crystal, space group, theory, direct absorption edge (α = 1 μm⁻¹) [eV], theoretical optical absorption onset relative to E_g [eV], direct absorption edge (α = 10 μm⁻¹) [eV], direct-transition absorption coefficient α(589 nm) [per μm], η_max of an ideal 0.5 μm thick solar cell (direct transitions only) [%]
BaHf(BO3)2, R-3c, r2SCAN shifted to the HSE06 gap, 7.15, 0.55, 7.35, 0.00, 0.0
rhombohedral RaCa6O17P4, R-3m, r2SCAN shifted to the HSE06 gap, 6.23, 0.19, 7.58, 0.00, 0.0
monoclinic TiPbSr2O6, P21/c, r2SCAN shifted to the HSE06 gap, 3.60, 0.38, 4.02, 0.00, 0.9
MgPaBr6, C2/m, r2SCAN+rVV10 shifted to the HSE06 gap, 4.56, 1.31, 5.56, 0.00, 0.4